At the r2SCAN+rVV10 on rescaled r2SCAN geometries level, phosphorus trapped by the silicon vacancy in ZrSi<sub>2</sub> [Cmcm] (most stable of the nonequivalent Si vacancy sites, P with 2 Si and 6 Zr neighbors) (remark: not checked against measurements) shows a binding energy of interstitial phosphorus to the vacancy excluding ZPE (positive for attraction) of 4.01 eV and a P–vacancy binding energy (relative to interstitial P, positive for attraction, with r2SCAN ZPE correction) of 4.01 eV. According to PBEsol on rescaled r2SCAN geometries, phosphorus trapped by the carbon vacancy in Ti<sub>2</sub>AlC [P6<sub>3</sub>/mmc] (P adjacent to 6 Ti) (remark: not checked against measurements) has a binding energy of interstitial phosphorus to the vacancy excluding ZPE (positive for attraction) of 1.69 eV and a P–vacancy binding energy (relative to interstitial P, positive for attraction, with r2SCAN ZPE correction) of 1.66 eV. At the DFT (r2SCAN) level, phosphorus trapped by the aluminum vacancy in AuAl<sub>2</sub> [Fm-3m] (P coordination: 4 Au + 6 Al) (remark: not checked against measurements; the lowest interstitial has a host atom off its site, which may take a high barrier to reach; in the undisturbed crystal it would dissolve less, bind to vacancies more strongly and perhaps move faster) shows a binding energy of interstitial phosphorus to the vacancy excluding ZPE (positive for attraction) of 2.34 eV and an E<sub>bind</sub>(P_i–vacancy) incl. ZPE (attraction positive) of 2.33 eV. At the RPBE on rescaled r2SCAN geometries level, P trapped at a vacancy of W in WC [P-6m2] (P next to 3 C and 1 W) (remark: not checked against measurements; the small cell strains the interstitial, raising its energy) shows a binding energy of interstitial phosphorus to the vacancy excluding ZPE (positive for attraction) of 6.39 eV and a P–vacancy binding energy (relative to interstitial P, positive for attraction, with r2SCAN ZPE correction) of 6.43 eV. According to r2SCAN+rVV10 on rescaled r2SCAN geometries, P trapped at a vacancy of Al in TiAlN2 [I41/amd] (P next to 3 N, one Ti atom moved from its own site to a site of Al) (remark: not checked against measurements; the small cell strains the interstitial, raising its energy; the lone vacancy reconstructs, with one Ti atom moved from its own site to a site of Al) has a binding energy of interstitial phosphorus to the vacancy excluding ZPE (positive for attraction) of 3.82 eV and a P–vacancy binding energy (relative to interstitial P, positive for attraction, with r2SCAN ZPE correction) of 3.83 eV. According to r2SCAN+rVV10 on rescaled r2SCAN geometries, phosphorus trapped by the silicon vacancy in TiSi<sub>2</sub> [Cmcm] (most stable of the nonequivalent Si vacancy sites, P with 2 Si and 6 Ti neighbors) (remark: not checked against measurements; the lowest interstitial has a host atom off its site, which may take a high barrier to reach; in the undisturbed crystal it would dissolve less, bind to vacancies more strongly and perhaps move faster) has a binding energy of interstitial phosphorus to the vacancy excluding ZPE (positive for attraction) of 5.35 eV and a P–vacancy binding energy (relative to interstitial P, positive for attraction, with r2SCAN ZPE correction) of 5.35 eV. At the r2SCAN+rVV10 on rescaled r2SCAN geometries level, phosphorus trapped by the titanium vacancy in TiAl<sub>3</sub> [I4/mmm] (P coordination: 3 Ti + 9 Al, one Al atom shifted from Al site to Ti site) (remark: not checked against measurements) shows a binding energy of interstitial phosphorus to the vacancy excluding ZPE (positive for attraction) of 2.29 eV and a P–vacancy binding energy (relative to interstitial P, positive for attraction, with r2SCAN ZPE correction) of 2.30 eV.